DFT results

Calculations on the reaction HCOOH* → HCOO* + H* on Rh(111) precovered with 1.3 acac per nm² (1.57 nm² cell, acac: acetylacetonate) with harmonic transition-state theory on r2SCAN+rVV10//rev-vdW-DF2 (remark: the same calculation in rev-vdW-DF2 missed its lab check on clean surfaces' barriers; the slab's lower magnetic state isn't used) yield a log10 of the forward rate constant in s⁻¹ (200 °C) of 10.1, a log10 of the forward rate constant in s⁻¹ (300 °C) of 10.7, a log10 of the forward rate constant in s⁻¹ (400 °C) of 11.1 and a log10 of the backward rate constant in s⁻¹ (300 °C, per site at unit coverages) of 3.6.